[rev-vdW-DF2] hydroxylated (-111) face of monoclinic-phase HfO2 with singly coordinated OH at 2.3 nm⁻² and bridging OH at 2.3 nm⁻², band of the bend of OH bonded to two Hf (mixed with the Hf-O stretch of OH bonded to two Hf; the 4th highest in wavenumber of 5 such; one mode per cell) at the reacting site after the step O-H* + HfBr4 → O-HfBr3* + HBr, in-plane cell area of 1.3 nm² (remark: such values missed their lab check in r2SCAN+rVV10; the product may have lower forms; less sure, as it couples to atoms that were held): harmonic wavenumber = 594 cm-1
[ωB97M-V//r2SCAN+rVV10] SiPh(OMe)3 adsorbed on α-cristobalite SiO2(101) with 2.4 OSiMe3 and 2.4 OH per nm², non-dissociative adsorption, θ = 0.61 nm⁻² (remark: not checked against measurements; one of several forms of this termination): adsorption energy (negative if bound) = -0.96 eV
[DFT (PBEsol)] adsorbed tantalum atom on the Al-terminated (001) facet of Al3Ta in the D0_22 phase, most stable termination, unreconstructed (remark: the same calculation in r2SCAN missed its lab check on pure metals' adatoms; its lowest form is Ta on Al's site plus Al adatom; this ideal face wouldn't be stable in equilibrium): migration barrier = 3.19 eV, activation energy of diffusion, formation plus migration (stoichiometric crystal at 300 °C) = 4.33 eV, saddle-point energy relative to the unreconstructed defect = 1.16 eV
[scalar-relativistic LDA] isolated neutral Mn–Ge atom pair, lowest-energy state found, with respect to the isolated atoms (remark: not checked against measurements): interaction energy (2 Å apart) = -2.717 eV, interaction energy (2.2 Å apart) = -3.081 eV